Computed values

Within PET-OMat-S (machine-learned potential), MnZnSi (space group I4/mmm) is found to have a lowest zone-center optical phonon frequency (negative if imaginary) of 67.85 1/cm.

Within GGA-PBEsol, In$_{2}$Al$_{2}$N$_{3}$As (space group Cm) is found to have a lowest zone-center optical phonon frequency (negative if imaginary) of 77.97 1/cm.

Within GGA-PBEsol, CrPb$_{4}$ (space group Im$\bar{3}$m) (remark: not the ground state) is found to have a lowest zone-center optical phonon frequency (negative if imaginary) of -34.09 1/cm.

Within HSE, gadolinium orthovanadate (space group P4/nbm) is found to have a lowest zone-center optical phonon frequency (negative if imaginary) of 103.0 1/cm.

Within optPBE-vdW, PtTe$_{5}$ (space group Cmmm) is found to have a lowest zone-center optical phonon frequency (negative if imaginary) of 42.49 1/cm.

Within GGA-PBEsol, half-Heusler HfRhAs is found to have a lowest zone-center optical phonon frequency (negative if imaginary) of 178.2 1/cm.

Within EAM (force field), Ti$_{2}$WNi (space group Fm$\bar{3}$m) is found to have a lowest zone-center optical phonon frequency (negative if imaginary) of 174.4 1/cm.

Within vdW-DF3-opt2, GePTe$_{3}$ (space group R$\bar{3}$) (under biaxial strain of -3% in the (0001) plane) is found to have a lowest zone-center optical phonon frequency (negative if imaginary) of 52.98 1/cm.